First-principles data

LuF3 in P-3m1; WC; cell volume per atom: 13.9 Å3/atom
Mg3O4Zn in Pm-3m, No. 221; DFT (PBEsol); cell volume per atom: 9.4 Å3/atom